Computed values

| Crystal | Space group | System | Method | ¹¹B quadrupolar coupling constant C$_{Q}$ [MHz] | EFG asymmetry (V$_{xx}$ − V$_{yy}$)/V$_{zz}$ | Spin-up minus spin-down electron count in the atom's Voronoi cell [electrons] | Site-projected net spin of s character (PAW sphere) [electrons] | p-orbital spin population in the atom's PAW sphere [electrons] |
|---|---|---|---|---|---|---|---|---|
| boron nitride | F$\bar{4}$3m | C$_{B}$-O$_{N}$ pair, charge +1, spin 1/2, about C3v symmetry, nucleus: B with 4 N at 1.54 to 1.58 Å, 2.33 Å from the atom with the most spin, mean of 3 alike | DFT-HSE06 | 0.53 | 0.40 | 0.025 | 0.005 | 0.012 |